Calculated properties

DFT (PBE) predicts that CsSc4Ru2Te2 [P4/mmm, no. 123] has a volumetric mass density of 5.16 g/cm³, a cohesive energy Ec of 4.83 eV per atom and a DOS at the Fermi level of 0.39 per eV per atom.
r2SCAN+rVV10 predicts that NaAsSeS [Cc, no. 9] has a magnetic moment of 0.00 μB per atom.
DFT (PBE) gives CrSi2 [I4/mmm, no. 139] a volumetric mass density of 5.02 g/cm³, a cohesive energy Ec of 4.78 eV per atom and a DOS at the Fermi level of 0.09 per eV per atom. In the lab, CrSi2 (C40, P6222) shows a density of 4910 kg/m³.
r2SCAN+rVV10 predicts that La2RuIr [I4/mmm, no. 139] has a volumetric mass density of 10.64 g/cm³, an E_hull (compound itself excluded from the hull) of 192 meV per atom, a cohesive energy Ec of 5.99 eV per atom and a DOS at the Fermi level of 0.48 per eV per atom.
VASP (PBEsol with hybrid band edges) gives CuGaO2:Mg (N_Mg = 10^18.5 cm⁻³, T_growth = 650 °C, anion share = 0.6, Cu share = 1) an acceptor ionisation energy of 0.452 eV.
the study of a defect (r2SCAN, against HSE06's band edges) gives H_i in RbNaZnO2 [C2/c, no. 15] a defect formation energy at mid-gap under the most favorable growth conditions of 0.62 eV and a H⁺ interstitial formation energy at the top of the valence band (chemical potential from H2 gas) of -1.09 eV.
r2SCAN+rVV10 predicts that Mg2AlTeI5 [Cm] has an E_f of -0.92 eV per atom.
Our DFT code (PBE) predicts that the palladium Σ = 11 (113) coincidence-site-lattice boundary containing yttrium has a specific grain-boundary energy of 0.188 J m⁻², a solute embrittlement potency (EP) of 0.042 eV per solute, a weakest-bound solute segregation energy of -0.285 eV and a grain boundary excess volume per unit area of 0.730 Å.